Calculated properties

With r2SCAN, we obtain for Co diffusing by the vacancy mechanism in WSi2 (I4/mmm) (occupying the Si lattice site, associated with a missing Si atom) (remark: not checked against measurements; may not be converged with the cell's size; the lone guest isn't fully relaxed) an impurity–vacancy binding energy (positive if attractive) of -0.24 eV.